Pt₃In (R3̄m) by DFT (r2SCAN) -> lattice constant a 5.679 Å, lattice constant c 6.950 Å, density 17.97 g/cm³, mean distance to the nearest neighbour 2.838 Å, mean distance from In to its 12 nearest neighbours 2.839 Å [experiment: Pt3In (yixunite, Pm-3m): density 18.33 g/cm³ (given as specific gravity)]
InGa4N2As3 (R3m), at 3 GPa by DFT (r2SCAN) -> lattice constant a 3.696 Å, lattice constant c 46.44 Å, density 5.863 g/cm³, mean distance to the nearest neighbour 2.199 Å, shortest distance from As to its first shell of neighbours 2.331 Å, longest distance from As to its first shell of neighbours 2.522 Å